Calculated properties

Tin-site antimony in NbSnS2Se2 (space group #164) (on 1 of 4 sublattice sites) was studied in r2SCAN+SOC, where its density of states within about 0.4 eV of the Fermi level equals 0.371 states/eV per atom.

Within r2SCAN+D3(BJ), neutral cadmium on the tellurium site (site 2 of 2) in Cd7Se5Te2 (space group #160) (42-atom supercell, referenced to the pure elements) is found to have a defect formation energy of 2.8 eV.

Within r2SCAN meta-GGA, a neutral iridium-site vacancy (site 4 of 4) in Nb2Ir9Rh (space group #123) (48-atom supercell) is found to have a mean outward shift of the defect site's first shell of neighbours of -0.026 Å and a largest shift of a host atom of 0.100 Å.

Within DFT-LDA, KRbLiHgF6 (space group #216) is found to have a bulk modulus of 62 GPa.

MgCd3Zn2Te5S (space group #8) was studied in GGA-PBEsol, where its mean electron mass equals 0.09 electron masses.

Within GGA-PBEsol, Ni substituting for Cu (next to 4 Cr and 8 Pt) in CrPt4Cu3 (space group C2/m) (1 in 12) is found to have a density of states within about 0.4 eV of the Fermi level of 0.805 states/eV per atom, a net spin moment of the cell of 10.2 μB and a largest spin moment on one atom of 2.334 μB.

Ga2TeSe4 (space group #12) was studied in rVV10 (remark: doubtful: the cell and its end members may not have kept one structure), where its energy of mixing from Ga2Se5 and Ga2Te5 in the C2/m structure equals -55.02 meV/atom.

Within r2SCAN+D4, the (110) surface of LiHTe (space group Pmc21) (7.4 Å film) is found to have an ionization potential of 5.3 eV.